Computed values

BiSbO2S2 (Cmmm) by MACE-MPA-0 (machine-learned potential) → frequency of the lowest Γ-point optical mode (negative values denote imaginary frequencies) -50.22 cm⁻¹
ordered CdSe0.5Te0.5 (R3m), under biaxial strain of -1.5% in the (0001) plane by bond-order (force field) → volume per atom 30.1 Å³ per atom
TiNbSi4 (F222), +0.5% biaxial strain in the (100) plane by DFT (PBEsol) → distance from niobium to the furthest atom in its first coordination sphere 2.804 angstrom, lattice strain perpendicular to the (100) planes -0.176 %
wurtzite cadmium sulfide (P63mc), +3% [11-20] uniaxial strain, lateral dimensions fixed by MACE-MPA-0+D3(BJ) (machine-learned potential) → energy relative to the unstrained structure 4.981 meV/atom, uniaxial stress (tension positive) 2.087 GPa